compound	symmetry	case	method	remark	result	experimental value
TiSiO4	F-43m	on the lattice of SnSiO4	r2SCAN	doubtful	hole effective mass m_h* harmonically averaged over directions 1.719 mₑ	-
tetragonal In3AsSb2	I4/mmm	(001) plane strained biaxially by -1.5%	SevenNet-0 (machine-learned potential)	-	atomic volume 27 Å³/atom	-
cubic CsPbBr3	-	pressure: 2 GPa	PET-MAD-S 1.6+D3(BJ) (machine-learned potential)	-	polycrystalline P-wave velocity 2.909 km s⁻¹; aggregate shear-wave velocity V_S 1.407 km s⁻¹; Debye temperature Θ_D from the average sound velocity 140.0 K	-
ZnO	F-43m	-	GW (G₀W₀@PBE)	-	computed electronic band gap 1.7 eV	band gap 3.27 eV (zinc blende)